{"formula": "melt-quenched amorphous InGaZnO4 (quench rate 270 K/ps)", "case": "Zn atom (bonded to 4 O; 2.71 Å from the defect) at interstitial H (charge -1; as a hydroxyl; nearest metals Ga at 2.5 Å, Zn at 2.6 Å, Zn at 2.7 Å, In at 2.7 Å and Zn at 2.8 Å)", "xc": "LAK on r²SCAN geometries", "remark": "such values missed their lab check; a learned potential made the glass; it may ionize in a larger cell; metals trap two of the electrons, and in HSE06 such forms are almost never as stable as charge +1; includes a lasting rearrangement of the glass", "nuclear quadrupole coupling constant C_Q of ⁶⁷Zn [MHz]": 20.0}
{"formula": "amorphous In-Ga-Zn-O (In:Ga:Zn = 1:1:2)", "case": "Zn atom (bonded to 4 O at 1.93 to 2.05 Å) (the higher in coupling of 2 such), defect-free, quenched sample 5", "xc": "LAK on r²SCAN geometries", "remark": "such values missed their lab check; a learned potential made the glass", "nuclear quadrupole coupling constant C_Q of ⁶⁷Zn [MHz]": 26.9}